Simulation summary

At the r²SCAN+rVV10 level, GePS3 (space group #7) shows a V/N of 22.8 Å3/atom.